Within DFT-LDA, GeCoSi (F-43m) is found to have an atomic volume of 13.2 A^3/atom. NiCuAl2 (P4/mmm) was studied in PET-OMAD-S (machine-learned potential), where its atomic volume equals 12.3 A^3/atom.